DFT results

monoclinic Zn4Cu3Pt2 in C2/m by r2SCAN -> abs. cross section per particle volume (small sphere in water, 400–700 nm) 26 μm²/μm³, abs. cross section per particle volume (small sphere in water, 700–1350 nm) 2.6 μm²/μm³
MgRh2Ge2 in I4/mmm by r2SCAN -> abs. cross section per particle volume (small sphere in water, 400–700 nm) 17 μm²/μm³, abs. cross section per particle volume (small sphere in water, 700–1350 nm) 6.4 μm²/μm³
orthorhombic GaPt2Mg6 in Immm by r2SCAN -> abs. cross section per particle volume (small sphere in water, 400–700 nm) 18 μm²/μm³, abs. cross section per particle volume (small sphere in water, 700–1350 nm) 2.9 μm²/μm³
Mg2AgAu4Sn in R-3m by r2SCAN -> abs. cross section per particle volume (small sphere in water, 400–700 nm) 11 μm²/μm³, abs. cross section per particle volume (small sphere in water, 700–1350 nm) 2.9 μm²/μm³